Computed values

We ran HSE06-D3(BJ)//r2SCAN+rVV10 with a CCSD(T) cluster correction on the etch step (*O)3Si(OCH3) + HF(g) + NH3(g) → (*O)3SiF + CH3OH(g) + NH3(g) (HF replacing OCH3, with NH3 as the proton's relay) on (101) α-cristobalite SiO₂ bearing 4.9 OCH₃ groups per nm² (in-plane cell area of 1.63 nm²) (remark: not checked against measurements) and found that its co-adsorption energy of both molecules before reaction (negative if bound) is -0.93 eV, its reaction energy (from the separated reactants to the separated products) is -0.23 eV, its reaction energy (from the separated reactants to the adsorbed products, before desorption) is -0.97 eV and its desorption energy of both gaseous products is 0.73 eV.